DFT results

Bi2Te2S (C2/m, No. 12) (temperature: 300) was studied in Boltzmann equation in PET-OMAD (on a structure that the potential relaxed and DFT didn't), where its mean lattice thermal conductivity at 300 K by the Boltzmann equation in a learned potential equals 1.20 W/(m K), its lattice thermal conductivity in its best direction at 300 K by the Boltzmann equation in a learned potential equals 1.90 W/(m K), its lattice thermal conductivity in its worst direction at 300 K by the Boltzmann equation in a learned potential equals 0.70 W/(m K), its ratio of the best direction's lattice thermal conductivity to the worst's at 300 K by the Boltzmann equation in a learned potential equals 2.52, its mean lattice thermal conductivity with one isotope of each element at 300 K by the Boltzmann equation in a learned potential equals 1.20 W/(m K) and its mean width of the phonons, as a share of their frequency, at 300 K by the Boltzmann equation in a learned potential equals 2.4 %.
Within r²SCAN+rVV10, CsSrI3 (R-3) is found to have a magnetic moment of 0.00 μB/atom.